DFT results

BeZnTe2 (Pmc21), (010) surface, 7.1 Å film by r2SCAN+rVV10 => CBM depth below vacuum 3.1 eV
tetragonal Zn3Mg2Se5 (100) (I-4m2, no. 119), slab thickness = 4.1 Å by r2SCAN meta-GGA => CBM depth below vacuum 3.2 eV